We ran r2SCAN+rVV10 on a P-3m1 ZrTe$_{2}$ (0001)/Fm-3m LiBr (100) stack (remark: this method failed a lab check: work of separation) and found that its work of separation (WoS) is 0.209 J/m2.

We ran r2SCAN+rVV10 on Pnma CaZrO3(100) on Fm-3m PbTe(110) and found that its work of separation (WoS) is 0.602 J/m2, its closest atomic contact across the interface is 2.37 Å and its interface dipole Δ is -0.530 eV.

We ran r2SCAN+rVV10 on a P4$_{2}$/nmc Nb$_{4}$O$_{5}$ (101)/P6$_{3}$/mmc Mg (10-10) stack and found that its work of separation (WoS) is 1.84 J/m2, its closest atomic contact across the interface is 1.95 Å and its work function difference (Nb$_{4}$O$_{5}$ minus Mg) is -0.104 eV.

When I4/m Nb5Te4(110) on I4/mmm In(101), fit 4 is calculated with r2SCAN+rVV10, the work of separation (WoS) is 0.712 J/m2, the closest atomic contact across the interface is 3.05 Å and the work function difference (Nb$_{5}$Te$_{4}$ minus In) is 0.0226 eV.

When R-3m Sb(0001) on P213 PtAl(111) is calculated with r2SCAN+rVV10, the work of separation (WoS) is 1.81 J/m2 and the closest atomic contact across the interface is 2.61 Å.

When a Pnma GdScO$_{3}$ (100)/Fm-3m NaCl (110) stack is calculated with r2SCAN+rVV10, the work of separation (WoS) is 0.943 J/m2, the closest atomic contact across the interface is 2.16 Å and the interface dipole Δ is 0.914 eV.

When a R-3m Al$_{4}$C$_{3}$ (0001)/Cm ScAl$_{3}$N$_{4}$ (010) [wurtzite (11-20)] stack is calculated with r2SCAN+rVV10, the work of separation (WoS) is 1.51 J/m2, the closest atomic contact across the interface is 1.90 Å and the interface dipole Δ is -0.111 eV.

When an Im-3m V (110)/F-43m NbRuSb (110) stack is calculated with r2SCAN+rVV10 (remark: this method failed a lab check: work of separation), the work of separation (WoS) is 4.58 J/m2.

When a Fm-3m Ag (111)/P6$_{3}$/mmc Li$_{3}$P (0001) stack, fit 2 is calculated with r2SCAN+rVV10 (remark: this method failed a lab check: work of separation), the work of separation (WoS) is 0.833 J/m2.

When a Fm-3m PbSe (111)/R-3m Ca$_{2}$AsI (0001) stack is calculated with r2SCAN+rVV10, the work of separation (WoS) is 0.233 J/m2, the closest atomic contact across the interface is 3.84 Å and the interface dipole Δ is -0.677 eV.

We ran r2SCAN+rVV10 on a Fm-3m HfO$_{2}$ (110)/P-4m2 AlInAs$_{2}$ (100) [zincblende (110)] stack and found that its work of separation (WoS) is 1.31 J/m2, its closest atomic contact across the interface is 1.71 Å and its interface dipole Δ is -2.57 eV.

When an I4/mcm Ta$_{5}$Si$_{3}$ (110)/Fd-3m C (110) stack is calculated with r2SCAN+rVV10 (remark: this method failed a lab check: work of separation), the work of separation (WoS) is 5.40 J/m2.

When a P4/mbm Mo$_{3}$B$_{2}$ (110)/R-3m As (0001) stack is calculated with r2SCAN+rVV10, the work of separation (WoS) is 3.11 J/m2, the closest atomic contact across the interface is 2.45 Å and the work function difference (Mo$_{3}$B$_{2}$ minus As) is 0.462 eV.

When a P6$_{3}$mc PbI$_{2}$ (0001) [4H polytype]/R-3m CaGa$_{2}$As$_{2}$ (10-14) stack is calculated with r2SCAN+rVV10, the work of separation (WoS) is 0.277 J/m2, the closest atomic contact across the interface is 3.26 Å and the interface dipole Δ is -0.0127 eV.

We ran r2SCAN+rVV10 on an Imma MgB$_{7}$ (010)/Fd-3m Ge (110) stack and found that its work of separation (WoS) is 3.26 J/m2, its closest atomic contact across the interface is 2.14 Å and its interface dipole Δ is -0.816 eV.

We ran r2SCAN+rVV10 on a F-43m GaN (110)/P2$_{1}$/c Pb$_{2}$O$_{3}$ (100) stack and found that its work of separation (WoS) is 1.15 J/m2, its closest atomic contact across the interface is 1.94 Å and its interface dipole Δ is 0.882 eV.

When a P6$_{3}$/mcm Sc$_{5}$Si$_{3}$ (0001)/P-3m1 La$_{2}$O$_{3}$ (0001) stack is calculated with r2SCAN+rVV10 (remark: this method failed a lab check: work of separation), the work of separation (WoS) is 1.50 J/m2.

When a Fm-3m SrO (100)/Fm-3m SnTe (100) stack is calculated with r2SCAN+rVV10, the work of separation (WoS) is 0.579 J/m2, the closest atomic contact across the interface is 2.07 Å and the interface dipole Δ is -1.46 eV.

When a Pm-3m ScF$_{3}$ (110)/Fddd Ag$_{2}$SO$_{4}$ (011) stack is calculated with r2SCAN+rVV10, the work of separation (WoS) is 0.939 J/m2, the closest atomic contact across the interface is 2.12 Å and the interface dipole Δ is 2.52 eV.

When a R32 Ni$_{3}$Se$_{2}$ (10-11)/I4/mmm Ca$_{4}$Bi$_{2}$O (001) stack is calculated with r2SCAN+rVV10 (remark: this method failed a lab check: work of separation), the work of separation (WoS) is 0.771 J/m2.

When a P6$_{3}$/mmc Mg (10-10)/P-3m1 Ti$_{2}$O (01-11) stack is calculated with r2SCAN+rVV10, the work of separation (WoS) is 1.89 J/m2, the closest atomic contact across the interface is 2.25 Å and the work function difference (Mg minus Ti$_{2}$O) is 0.107 eV.

When a Fm-3m Al (111)/R-3m MgCN$_{2}$ (01-12) stack is calculated with r2SCAN+rVV10 (remark: this method failed a lab check: work of separation), the work of separation (WoS) is 0.418 J/m2.

We ran r2SCAN+rVV10 on a R-3c PrAlO$_{3}$ (10-14)/I-42d CuInS$_{2}$ (110) stack and found that its work of separation (WoS) is 0.827 J/m2, its closest atomic contact across the interface is 2.02 Å and its interface dipole Δ is -1.00 eV.

When an Immm Nb$_{3}$B$_{4}$ (001)/R-3m NaYS$_{2}$ (0001) stack is calculated with r2SCAN+rVV10 (remark: this method failed a lab check: work of separation), the work of separation (WoS) is 0.811 J/m2.

We ran r2SCAN+rVV10 on a Fm-3m LaSb (100)/P6$_{3}$/mmc Nb$_{2}$GaC (0001) stack, fit 3 and found that its work of separation (WoS) is 2.35 J/m2, its closest atomic contact across the interface is 2.73 Å and its work function difference (LaSb minus Nb$_{2}$GaC) is -0.929 eV.

We ran r2SCAN+rVV10 on a Fm-3m Cu (111)/I-42d CuAlS$_{2}$ (101) stack, fit 2 (remark: this method failed a lab check: work of separation) and found that its work of separation (WoS) is 1.28 J/m2.

When a Fm-3m TiN (100)/Pmmn Cu$_{3}$Al (001) stack is calculated with r2SCAN+rVV10, the work of separation (WoS) is 1.66 J/m2, the closest atomic contact across the interface is 2.03 Å and the work function difference (TiN minus Cu$_{3}$Al) is -1.95 eV.

We ran r2SCAN+rVV10 on an Im-3m Nb (110)/Fm-3m CeO$_{2}$ (110) stack (remark: this method failed a lab check: work of separation) and found that its work of separation (WoS) is 2.53 J/m2.

When Pm-3m BaZrO3(100) on Ibam SiSe2(010) is calculated with r2SCAN+rVV10, the work of separation (WoS) is 0.370 J/m2, the closest atomic contact across the interface is 3.09 Å and the interface dipole Δ is 0.690 eV.

We ran r2SCAN+rVV10 on a P6$_{3}$/mmc Ta$_{2}$AlC (0001)/P2$_{1}$/c Pt$_{5}$Se$_{4}$ (001) stack and found that its work of separation (WoS) is 3.06 J/m2, its closest atomic contact across the interface is 2.51 Å and its work function difference (Ta$_{2}$AlC minus Pt$_{5}$Se$_{4}$) is -0.203 eV.

When an I4$_{1}$/amd BaCu$_{2}$O$_{2}$ (001)/F-43m InP (110) stack, fit 2 is calculated with r2SCAN+rVV10, the work of separation (WoS) is 1.00 J/m2, the closest atomic contact across the interface is 2.06 Å and the interface dipole Δ is -1.36 eV.

When HfO$_{2}$ (001) (tetragonal zirconia type) covered by TiN (001) is calculated with r2SCAN+rVV10 (remark: this method failed a lab check: a work of adhesion's change between two substrates), the interfacial cleavage energy is 0.880 J/m2, the min(W$_{sep}$, 2γ_metal) is 0.881 J/m2 and the wetting angle θ is 120 °.